low-density a-InGaZnO4 model with ρ = 4.75 g·cm⁻³, H on metal at an O vacancy holding two H (charge 0); HSE06 on r²SCAN geometries (remark: such values missed their lab check, which had only other elements; a learned potential made the glass); site-averaged ²H NMR quadrupolar coupling magnitude C_Q (16 sites): 0.063 MHz; smallest absolute ²H quadrupole coupling constant C_Q among 16 sites: 0.031 MHz; magnitude of the ²H NQCC C_Q, highest of 16 sites: 0.097 MHz; site-to-site variation in the absolute ²H quadrupole coupling constant C_Q (1σ, 16 sites): 0.019 MHz; size of the quadrupole coupling C_Q of ²H (mean over the 3 sites where it's bonded to 1 Ga and 1 Zn): 0.078 MHz; size of the quadrupole coupling C_Q of ²H (mean over the 3 sites where it's bonded to 1 In and 1 Zn): 0.057 MHz